Within r2SCAN+rVV10, the reaction Ga-O-H* + SiH(NMe2)3 → Ga-O-SiH(NMe2)2* + HNMe2 (next cycle's ligand exchange; following O-H* + GaMe3 → O-GaMe2* + CH4 and then O-GaMe2* + H2O → O-GaMe(OH)* + CH4 and then O-GaMe(OH)* + H2O → O-Ga(OH)2* + CH4; the grafted Ga is bonded to one O and one OH of the surface) on (101)-oriented alpha-cristobalite SiO$_{2}$ with a silanol number of 4.9 OH/nm2 (all single silanols) (calculated in a cell of 1.63 square nanometers) (remark: the starting surface has a lower form) is found to have a saddle-point distance R(H···N) of the bond formed in the reaction of 1.05 Å, a saddle-point distance R(Si···O) of the bond formed in the reaction of 2.57 Å, a TS bond length of the scissile O-H bond of 1.74 Å and a TS bond length of the scissile Si-N bond of 1.85 Å.